Simulation summary

formula; symmetry; system; method; remark; result
Co2Pd3Mn4; C2/m; -; optB88-vdW; -; "density of states within about 0.4 eV of the Fermi level 1.205 states/eV per atom; spin polarisation near the Fermi level 25.60 %; largest spin moment on one atom 3.286 μB"
BaNbRhO6; P312; (11-20) facet, 5.3-Å-thick slab; HSE; -; ionization energy 7.14 eV
TiPtS2Se2; Pm; Sb substituting for Se (next to 1 Pt and 2 Ti), 1 in 8; optB88-vdW; doubtful: it includes the strain energy of another functional's geometry; substitution energy 1.10 eV
Ti10Sn7; P-31m; (10-11) surface, 8.7 Å film; HISS; -; work function 3.81 eV